PBE run on As2 Ga1 In2 P1 in Imm2, no. 44, (100) facet, film 4.2 angstroms in thickness finished: ionization energy = 5.22 eV
MACE-MPA-0+D3(BJ) (machine-learned potential) run on NaLiTaNbO6 in R3 finished: mean atomic volume = 11.5 Å³ per atom
PBEsol run on Ge1 Si1 Ti1 in C2/c, no. 15, (010) facet, film 8.4 angstroms in thickness finished: DOS near EF (about ±0.2 eV) = 0.576 states/eV per atom
PBEsol run on CoCu in P63/mmc, (10-10) surface, 4.3 Å film finished: magnetic moment per atom = 0.86 μ_B/atom
vdW-DF-cx run on ordered GeS0.5Se0.5 in P2_1/m, no. 11, ultrathin sheet, 2-layer-thick film finished: cleavage energy Ecl = 0.55 J/m^2
PBE run on In4 Te3 in R-3m, no. 166, neutral vacancy on the Te sublattice (VTe) (site 2 of 2), 28-atom supercell finished: DOS near EF (about ±0.4 eV) = 0.392 states/eV per atom
PW91 run on Pd1 Pt1 Si1 in I-4m2, no. 119, (100) facet, film 8.2 angstroms in thickness finished: electron work function = 4.96 eV
HSEsol run on ordered Si0.5Ge0.5 in P-3m1, no. 164, neutral Si-on-Ge antisite defect (SiGe), 36-atom supercell finished: calculated widest band gap in the vicinity of the Fermi level = 0.825 eV, calculated energy gap between occupied and unoccupied states = 0.825 eV; vs measured: Si0.5Ge0.5 (alloy, amorphous): optical gap 1.43 eV (film, hydrogenated a-Si,Ge:H, about 50 at.% Ge, magnetron sputtered, Tauc plot)
PBE run on C1 Ge2 Si3 in I-4m2, no. 119, (100) facet, H-passivated thin film, t = 7.3 Å (remark: doubtful: it includes the strain energy of another functional's geometry) finished: surface formation energy with respect to the bulk and H2 molecules = -0.325 J/m^2
optB88-vdW run on Al1 As2 Ga2 Sb1 in P3m1, no. 156, (11-20) facet, film 4.2 angstroms in thickness (remark: doubtful: it includes the strain energy of another functional's geometry) finished: surface formation energy = 0.58 J/m^2
SevenNet-l3i5 (machine-learned potential) run on ordered Sc0.6In0.2Al0.2N in I4mm, no. 107 finished: ΔEf = -1.27 eV per atom
PBE run on Al10 Mo1 Nb1 in P312, no. 149, Al-site Ga (GaAl) (site 4 of 5), 1 of 30 replaced (remark: doubtful) finished: DOS near EF (about ±0.4 eV) = 0.317 states/eV per atom
PET-MAD-S 1.6 (machine-learned potential) run on WGeSi in I4mm, Sb substituting for Ge, 1 in 9 finished: ΔE_sub = 1.67 eV
PET-OMat-S (machine-learned potential) run on ordered CdS0.5Se0.5 in P3m1, no. 156, (11-20) facet, film 8.4 angstroms in thickness finished: surface formation energy = 0.25 J/m^2
PBE run on C3 Ge1 in Imm2, no. 44, (100) facet, film 7.1 angstroms in thickness finished: electron work function = 4.80 eV
r²SCAN run on beta-Ti3Au in Pm-3n, no. 223, neutral H interstitial (H_i), Au-rich limit, 32-atom supercell finished: ΔEf = -0.68 eV
r²SCAN+D3(BJ) run on ScInAl2N4 in P3m1, (11-20) surface, 6.6 Å film finished: surface formation energy = 1.82 J/m^2
r²SCAN run on monoclinic BaBiO3 in C2/m, no. 12 finished: mean nearest-neighbour (NN) distance of bismuth for a coordination number of 6 = 2.216 Å
r²SCAN+rVV10 run on C1 Cr2 N1 Nb2 in P2_1/m, no. 11, (010) facet, film 7.6 angstroms in thickness (remark: doubtful: it includes the strain energy of another functional's geometry) finished: surface formation energy = 3.18 J/m^2
HSE06 run on Cl3 Sc1 in R-3, no. 148, neutral vacancy on the Cl sublattice (VCl), +1.5% biaxial strain in the (0001) plane, 32-atom supercell finished: calculated widest band gap in the vicinity of the Fermi level = 4.669 eV, calculated energy gap between occupied and unoccupied states = 0.298 eV, total spin moment ms of the cell = 1 Bohr magnetons, maximum atom-resolved spin moment = 0.198 Bohr magnetons
r²SCAN+D3(BJ) run on Bi5 Sb1 Se1 Te8 in P1, no. 1, neutral Te-on-Bi antisite defect (TeBi) (site 4 of 5), 30-atom supercell, elemental reference states (remark: doubtful: it includes the strain energy of another functional's geometry) finished: ΔEf = 1.24 eV
AM05 run on Al2 Ga3 In1 N6 in Pm, no. 6, neutral vacancy on the N sublattice (VN) (site 4 of 6), 24-atom supercell (remark: doubtful) finished: total spin moment ms of the cell = 0.000 Bohr magnetons, maximum atom-resolved spin moment = 0.000 Bohr magnetons
r²SCAN run on AgCu2 in P-3m1, (11-20) surface, 4.0 Å film finished: DOS near EF (about ±0.2 eV) = 0.382 states/eV per atom
PBE run on ordered PbS0.5Se0.5 in R-3m, no. 166, (11-20) facet, film 8.6 angstroms in thickness finished: ionization energy = 4.69 eV
HSE06@PBE run on β-Si3N4 in P6_3/m, no. 176, (0001) facet, film 7.3 angstroms in thickness finished: ionization energy = 6.68 eV
vdW-DF-cx run on Al1 K1 Mo2 O8 in P-3m1, no. 164, neutral Mo self-interstitial (Mo_i), 36-atom supercell finished: total spin moment ms of the cell = 2 Bohr magnetons, maximum atom-resolved spin moment = 1.820 Bohr magnetons
PBEsol run on Ni2 Pd1 in P-3m1, no. 164, (11-20) facet, film 5.2 angstroms in thickness finished: magnetic moment per atom = 0.62 μ_B/atom
r²SCAN run on CuZn2As2O8 in P-1, (001) surface, 12.6 Å film finished: ionization energy = 7.74 eV
PBE+D3(BJ) run on Sb2 Se2 Te1 in R3m, no. 160, ultrathin sheet, 1-layer-thick film finished: cleavage energy Ecl = 0.46 J/m^2
PBE run on Ge2BiSbSe5 in Cm finished: crystal density = 5.672 g/cm³, average nearest-neighbour interatomic distance = 2.640 Å, unit-cell parameter a = 13.26 Å, unit-cell edge length b = 5.789 Å, unit cell dimension c = 9.341 Å, angle β between the conventional lattice vectors a and c = 134.7 degrees
rev-vdW-DF2 run on Ga1 N3 Sc2 in P-3m1, no. 164, (10-10) facet, film 8.1 angstroms in thickness finished: electron affinity (EA) = 3.66 eV
PBE0@PBE run on ordered Mg0.5Zn0.5O in P3m1, no. 156, (11-20) facet, film 4.9 angstroms in thickness finished: electron affinity (EA) = 2.79 eV